We ran SevenNet-l3i5 (machine-learned potential) on HfV2NiSi2 in R-3m (remark: doubtful: it relaxed to a cell whose proportions differ from the given one's by over 8%) and found that its lowest ω_opt(Γ) (< 0 if imaginary) is 107.8 1/cm.

We ran MACE-MPA-0 (machine-learned potential) on MnPd5P in P4/mmm and found that its lowest ω_opt(Γ) (< 0 if imaginary) is 78.99 1/cm.

We ran MACE-MPA-0 (machine-learned potential) on Zr2WMo in P4mm and found that its lowest ω_opt(Γ) (< 0 if imaginary) is 100.4 1/cm.

We ran MACE-MPA-0 (machine-learned potential) on Co4PtCu4 in I4/mmm and found that its lowest ω_opt(Γ) (< 0 if imaginary) is 102.8 1/cm.